Calculated properties

Task: estimate the hybrid DFT (HSE06) result for Sn_Ga point defect close to the interface of amorphous Al2O3 on amorphous InGa3Zn2O8 (0.7 Å into the a-InGa3Zn2O8 from interface 1) (remark: one site in one model; the glass itself may hold the carrier; includes a wider rearrangement of the stack; this method missed its lab check).
Answer: +1/-1 trap level above the valence band edge of amorphous InGa3Zn2O8 2.81 eV

Task: estimate the TASK result for a Ga vacancy with added 2 H near the interface of amorphous HfO2 on amorphous InGa3Zn2O8 (3.0 Å into the amorphous InGa3Zn2O8 from interface 1) (remark: one site in one model; a metastable level in HSE06; the glass itself may hold the carrier; includes a wider rearrangement of the stack; the same calculation in HSE06 missed its lab check).
Answer: 0/-1 trap level above the valence band edge of amorphous InGa3Zn2O8 0.25 eV